- wurtzite ZnO in P63mc, Cu on Zn's site next to Ga on Zn's site, charge +1, spin 1/2, about C1 symmetry, nucleus: Zn with 4 O at 1.96 to 1.99 Å, 3.17 Å from the atom with the most spin: HSE06 (remark: the isotropic part lacks core polarization) ⁶⁷Zn principal hyperfine coupling constant (smallest in magnitude) -1.29 MHz, ⁶⁷Zn HFC tensor eigenvalue of intermediate magnitude -1.46 MHz, zinc-67 hyperfine interaction along the principal axis of strongest coupling -1.98 MHz